DFT results

compound & system & method & remark & transition-state energy (relative to the separated reactants) [eV] & reaction energy (from the separated reactants to the adsorbed products) [eV] \\
\hline
O-MoOF$_3$* product of O-H* + MoOF$_4$ → O-MoOF$_3$* + HF on hydroxylated monoclinic ZrO$_2$($\bar{1}$11) with 4.5 bridging OH/nm² & reaction MoOF3* + H2 → MoHF3(OH)*, 1.33 nm² cell & HSE06-D3(BJ)//r²SCAN+rVV10 & not checked against measurements & 1.31 & 0.02 \\